First-principles data

C12H14N2O8S2 (P2_1/c) by r2SCAN+rVV10 → zz component of the N electric-field-gradient tensor in its principal axis system -2.05 ×10²¹ V/m², quadrupole asymmetry parameter for nitrogen 0.10, magnitude of CQ(N) 1.01 MHz, highest-frequency N NQR line 0.786 MHz, zz component of the S electric-field-gradient tensor in its principal axis system 7.77 ×10²¹ V/m², quadrupole asymmetry parameter for sulfur 0.04